Simulation summary

crystal	symmetry	functional	remark	magnetization M [μB/atom]
mercury(II) molybdate	#13	r2SCAN+D4	-	0.00
ZrSi	Fm-3m	DFT-r2SCAN	-	0.00
Ca$_{4}$LiN$_{2}$F$_{3}$	#12	DFT-r2SCAN	-	0.00
Zn$_{3}$Rh$_{2}$Y	#28	DFT-PBEsol	-	0.00
Mn$_{2}$Li$_{5}$O$_{2}$F$_{5}$	#139	r2SCAN+U	-	0.00
RbTlCl2	R-3m	r2SCAN+rVV10	-	0.00
TbSiBO5	P21/c	DFT-r2SCAN	4f moments left out	0.00
BaCdSb2	I4/mmm	DFT-r2SCAN	-	0.00
AgPtY$_{2}$	#225	DFT-PBEsol	-	0.00
CsLaO2	P63/mmc	DFT-PBEsol	-	0.00
RbIrS2	R-3m	DFT-r2SCAN	-	0.00
Al$_{2}$MgSb$_{2}$Se$_{4}$	#164	optB86b-vdW	-	0.00
Ta$_{2}$S	#129	r2SCAN+rVV10	-	0.00
lithium tetrafluoroaurate	#14	r2SCAN+rVV10	-	0.00
LiSi$_{2}$N$_{3}$	#36	rev-vdW-DF2	-	0.00
InKGeTe$_{4}$	#82	r2SCAN+rVV10	-	0.00